First-principles data

Crystal; Symmetry; Functional; Result
La2Ir2Ga; No. 15; DFT-r2SCAN; resistivity × MFP, worst axis 37.0 ×10⁻¹⁶ Ω m²
Dy3NiGaS7; No. 173; DFT-r2SCAN; "shear modulus μ 38.8 GPa; Young's modulus 97.9 GPa; ν 0.26; crystallographic density Dx 5.75 g/cc; hydrostatic bulk modulus 68.9 GPa; elastic anisotropy index Aᵁ 0.05"